Computed values

Hg2GeTe4 in No. 82 by HSEsol → volume 31.8 Å³/atom